Within ωB97M-V//ωB97X-D3(BJ), TaF4(NiPr2) → TaF4 + NiPr2 (gas phase) (remark: not checked against measurements) is found to have a bond dissociation energy at 0 K of 3.78 eV. Ga2O3 (R-3c, rhombohedral) (corundum-type structure, in tension along [2-1-10], other stresses relaxed) was studied in DFT-PBEsol (remark: past the first instability in r2SCAN), where its true tensile stress (at 11.9% tensile strain) equals 24.3 GPa, its true tensile stress (at 12.5% tensile strain) equals 24.2 GPa, its true tensile stress (at 13.1% tensile strain) equals 23.8 GPa, its true tensile stress (at 13.8% tensile strain) equals 23.0 GPa and its true tensile stress (at 15% tensile strain) equals 19.4 GPa.